Simulation summary

TiN(100) (clean surface), reaction [C4H9S]* + WOCl4 → Cl* + [C4H9S]WOCl3 at a full inhibitor layer of butanethiol (bound by BuSH → C4H9S* + ½ H2; 5.6 per nm²), lateral cell area 1.78 nm², under 10 Pa of gas by transition-state theory on r²SCAN+rVV10 (remark: not checked against measurements; from a constrained structure, not a true saddle; other bonds change too; the adsorbed precursor is ionized, so this holds only at about one per cell; the reference layer relaxed to a lower form; the top may be a constrained point on the way into the layer; with estimated vibrations) -> log10 of the net rate per site in s⁻¹, ignoring competing reactions (250 °C) -12.8, log10 of the net rate per site in s⁻¹, ignoring competing reactions (400 °C) -10.1, log10 of the net rate per site in s⁻¹, ignoring competing reactions (550 °C) -8.4
amorphous Si3N4 surface with 4.3 NH2 nm⁻² and 4.3 NH nm⁻², reaction N-H* + HfCl4 → N-HfCl3* + HCl at a full inhibitor layer of pinacolborane (bound by HBpin + H* → BC6H12O2* + H2; 1.7 per nm²), less one molecule per cell,, lateral cell area 1.16 nm², under 10 Pa of gas by transition-state theory on rev-vdW-DF2//r²SCAN+rVV10 (remark: not checked against measurements; its edge-sharing tetrahedra may be unusually reactive; one patch of a glass that a learned potential made; the slab has a lower form; with estimated vibrations) -> log10 of the net rate per site in s⁻¹, ignoring competing reactions (150 °C) 2.6, log10 of the net rate per site in s⁻¹, ignoring competing reactions (250 °C) 4.1, log10 of the net rate per site in s⁻¹, ignoring competing reactions (350 °C) 4.1
clean Rh(111), reaction Ru(EtCp)2 → Ru(EtCp)* + EtCp* (Ru(EtCp)2 = bis(ethylcyclopentadienyl)ruthenium) at a full inhibitor layer of butanethiol (bound by BuSH → C4H9S* + ½ H2; 7.0 per nm²), less one molecule per cell,, lateral cell area 0.99 nm², under 10 Pa of gas by transition-state theory on rev-vdW-DF2//r²SCAN+rVV10 (remark: not checked against measurements; a surface atom is drawn up, over an unknown barrier; from a constrained structure, not a true saddle; its electronic state is in doubt; r2SCAN+rVV10's magnetism here may be an artefact; the final products' energy is unknown; the reference layer relaxed to a lower form; with estimated vibrations) -> log10 of the net rate per site in s⁻¹, ignoring competing reactions (150 °C) -61.3, log10 of the net rate per site in s⁻¹, ignoring competing reactions (250 °C) -49.8, log10 of the net rate per site in s⁻¹, ignoring competing reactions (350 °C) -42.0
model SiOCH: methylated a-SiO2, 2.8 Si-CH3 nm⁻², 1.4 OH nm⁻², reaction [C4H9O3P]H* + Ru(EtCp)(dmpd) → [C4H9O3P]Ru(EtCp)* + Hdmpd (Ru(EtCp)(dmpd) = (2,4-dimethylpentadienyl)(ethylcyclopentadienyl)ruthenium) at a full inhibitor layer of butylphosphonic acid (bound by BuPO3H2 + OH* → PC4H10O3* + H2O; 0.7 per nm²), lateral cell area 1.45 nm², under 10 Pa of gas by transition-state theory on rev-vdW-DF2//r²SCAN+rVV10 (remark: not checked against measurements; from a constrained structure, not a true saddle; one patch of a glass that a learned potential made; the slab may have a lower form; the top may be a constrained point on the way into the layer; with estimated vibrations) -> log10 of the net rate per site in s⁻¹, ignoring competing reactions (150 °C) -11.7, log10 of the net rate per site in s⁻¹, ignoring competing reactions (250 °C) -9.7, log10 of the net rate per site in s⁻¹, ignoring competing reactions (350 °C) -8.3
bare W(110), reaction [C4H9S]* + Hf(NMe2)4 → NMe2* + [C4H9S]Hf(NMe2)3 (Hf(NMe2)4 = tetrakis(dimethylamido)hafnium) at a full inhibitor layer of butanethiol (bound by BuSH → C4H9S* + ½ H2; 6.1 per nm²), less one molecule per cell,, 1.48 nm² cell, gas at 10 Pa by transition-state theory on rev-vdW-DF2//r²SCAN+rVV10 (remark: not checked against measurements; from a constrained structure, not a true saddle; the final products' energy is unknown; the reference layer relaxed to a lower form; with estimated vibrations) -> log10 of the net rate per site in s⁻¹, ignoring competing reactions (150 °C) -68.6, log10 of the net rate per site in s⁻¹, ignoring competing reactions (250 °C) -56.8, log10 of the net rate per site in s⁻¹, ignoring competing reactions (350 °C) -48.8
a-HfO2 with a surface OH coverage of 6.7 per nm², reaction O-H* + Si(nPr)Cl3 → O-Si(nPr)Cl2* + HCl (Si(nPr)Cl3 = trichloro(propyl)silane), lateral cell area 1.19 nm², under 10 Pa of gas by transition-state theory on r²SCAN+rVV10 (remark: this method missed its lab check on sticking probabilities; a higher saddle may lie on the way; includes a rearrangement of the surface; one patch of a glass that a learned potential made; other bonds change too; the saddle may be that of another motion) -> log10 of the net rate per site in s⁻¹, ignoring competing reactions (150 °C) 3.4, log10 of the net rate per site in s⁻¹, ignoring competing reactions (250 °C) 2.5, log10 of the net rate per site in s⁻¹, ignoring competing reactions (350 °C) 1.8, log10 of the net rate per site in s⁻¹, ignoring competing reactions (450 °C) 1.4
clean Ru(0001), reaction TiBr4 → TiBr4* (between the inhibitors) at a full inhibitor layer of butanethiol (bound by BuSH → C4H9S* + ½ H2; 5.7 per nm²), less one molecule per cell,, lateral cell area 1.57 nm², under 10 Pa of gas by transition-state theory on r²SCAN+rVV10 (remark: not checked against measurements; from a constrained structure, not a true saddle; the adsorbed precursor is ionized, so this holds only at about one per cell; the inhibitors move aside, over an unknown barrier; the product can fall back, so it assumes a further step that takes 1 s; the top may be a constrained point on the way into the layer; with estimated vibrations) -> log10 of the net rate per site in s⁻¹, ignoring competing reactions (250 °C) -3.1, log10 of the net rate per site in s⁻¹, ignoring competing reactions (400 °C) -2.6, log10 of the net rate per site in s⁻¹, ignoring competing reactions (550 °C) -2.9
amorphous Al2O3 with no terminating surface groups, reaction Ru(tmm)(CO)3 → Ru(tmm)(CO)2* + CO (Ru(tmm)(CO)3 = tricarbonyl(trimethylenemethane)ruthenium), lateral cell area 1.11 nm², under 10 Pa of gas by transition-state theory on rev-vdW-DF2//r²SCAN+rVV10 (remark: this method missed its lab check on sticking probabilities; one patch of a glass that a learned potential made; the adsorbed molecule has a nearly broken bond) -> log10 of the net rate per site in s⁻¹, ignoring competing reactions (150 °C) -2.5, log10 of the net rate per site in s⁻¹, ignoring competing reactions (250 °C) -1.9, log10 of the net rate per site in s⁻¹, ignoring competing reactions (350 °C) -1.5, log10 of the net rate per site in s⁻¹, ignoring competing reactions (450 °C) -1.2
bare Cu(100), reaction [C4H9S]* + Ru(EtCp)2 → EtCp* + [C4H9S]Ru(EtCp) (Ru(EtCp)2 = bis(ethylcyclopentadienyl)ruthenium) at a full inhibitor layer of butanethiol (bound by BuSH → C4H9S* + ½ H2; 5.9 per nm²), 1.01 nm² cell, gas at 10 Pa by transition-state theory on optB88-vdW//r²SCAN+rVV10 (remark: not checked against measurements; a surface atom is drawn up, over an unknown barrier; an inhibitor lifts off the surface, over an unknown barrier; crowded by its periodic images; from a constrained structure, not a true saddle; the final products' energy is unknown; with estimated vibrations) -> log10 of the net rate per site in s⁻¹, ignoring competing reactions (150 °C) -42.6, log10 of the net rate per site in s⁻¹, ignoring competing reactions (250 °C) -34.6, log10 of the net rate per site in s⁻¹, ignoring competing reactions (350 °C) -29.1
hydroxylated wurtzite ZnO(0001), with 5.6 bridging OH per nm², reaction MoF6 → MoF5* + F*, 1.08 nm² cell, gas at 10 Pa by transition-state theory on rev-vdW-DF2//r²SCAN+rVV10 (remark: this method missed its lab check on sticking probabilities; includes a rearrangement of the surface; other bonds change too; the polar slab has an unscreened field; the product can fall back, so it assumes a further step that takes 1 s) -> log10 of the net rate per site in s⁻¹, ignoring competing reactions (150 °C) 3.4, log10 of the net rate per site in s⁻¹, ignoring competing reactions (250 °C) 2.9, log10 of the net rate per site in s⁻¹, ignoring competing reactions (350 °C) 2.6, log10 of the net rate per site in s⁻¹, ignoring competing reactions (450 °C) 2.4
a-WO3 with 4.1 OH/nm² (W native oxide model), reaction O-[C6H11]* + HfCl4 → O-HfCl3* + [C6H11]Cl at a full inhibitor layer of 3-hexyne (bound by hexyne + H* → C6H11*; 2.7 per nm²), less one molecule per cell,, lateral cell area 1.46 nm², under 10 Pa of gas by transition-state theory on rev-vdW-DF2//r²SCAN+rVV10 (remark: not checked against measurements; from a constrained structure, not a true saddle; its electronic state is in doubt; one patch of a glass that a learned potential made; other bonds change too; with estimated vibrations) -> log10 of the net rate per site in s⁻¹, ignoring competing reactions (150 °C) -23.0, log10 of the net rate per site in s⁻¹, ignoring competing reactions (250 °C) -18.5, log10 of the net rate per site in s⁻¹, ignoring competing reactions (350 °C) -15.3
wurtzite CoO(0001) with 5.7 bridging OH per nm² (a model of cobalt's native oxide), reaction [C4H9S]* + MoO2Cl2 → Cl* + [C4H9S]MoO2Cl at a full inhibitor layer of butanethiol (bound by BuSH + OH* → C4H9S* + H2O; 5.7 per nm²), less one molecule per cell,, 1.40 nm² cell, gas at 10 Pa by transition-state theory on rev-vdW-DF2//r²SCAN+rVV10 (remark: not checked against measurements; from a constrained structure, not a true saddle; its electronic state is in doubt; other bonds change too; the separated products may be too high; the top may be a constrained point on the way into the layer; this method nearly closes the oxide's gap; with estimated vibrations) -> log10 of the net rate per site in s⁻¹, ignoring competing reactions (250 °C) -7.5, log10 of the net rate per site in s⁻¹, ignoring competing reactions (400 °C) -5.9, log10 of the net rate per site in s⁻¹, ignoring competing reactions (550 °C) -4.9